Simulation summary

Q: What does r2SCAN give for intermetallic RuPtGa$_{2}$ in #123?
A: The C$_{11}$ is 311 GPa, the C$_{12}$ is 160 GPa, the C$_{13}$ is 175 GPa, the C$_{33}$ is 280 GPa, the C$_{44}$ is 69.9 GPa and the C$_{66}$ is 112 GPa.

Task: estimate the r²SCAN+U+rVV10 result for thallium silver manganese chloride (Tl$_{2}$AgMnCl$_{6}$) in #87.
Answer: modulus of the Ag atomic spin moment with SO coupling 0.22 μB, modulus of the Mn atomic spin moment with SO coupling 4.13 μB and total spin magnetic moment with spin-orbit coupling 4.00 μB per formula unit

Q: What does r²SCAN+U give for strontium scandium tungsten oxide (Sr$_{2}$ScWO$_{6}$) in #2?
A: The calculated E$_{g}$ is 1.04 eV.

Q: What does r2SCAN give for cobalt ruthenium selenide (CoRuSe$_{4}$) in #14?
A: The saturation magnetisation μ_0M_s is 0.11 T and the spin polarization at E$_{F}$ is 97 %.

Task: estimate the r2SCAN result for BaSrZn10 in Pmmm.
Answer: Ba 5d projected DOS at the Fermi level (states/eV per Ba atom) 0.88, Sr 4d projected DOS at the Fermi level (states/eV per Sr atom) 0.72 and Zn 3d projected DOS at the Fermi level (states/eV per Zn atom) 0.007

Task: estimate the r2SCAN result for Ge$_{3}$P$_{4}$ in #215.
Answer: electron band mass 0.32 m_e

Task: estimate the r2SCAN result for La3SnC in P-1.
Answer: density of states at the Fermi level 0.66 per eV per atom

Q: What does r²SCAN+rVV10 give for LiAg2AsSe4 in I-4?
A: The Ag 4d orbital occupancy per atom is 9.8, the mean energy of the filled silver 4d states measured from the valence band edge is -3.30 eV, the As 4s orbital occupancy per atom is 1.5, the mean energy of the filled arsenic 4s states measured from the valence band edge is -12.58 eV, the As 4p orbital occupancy per atom is 2.8 and the Se 4p orbital occupancy per atom is 4.7.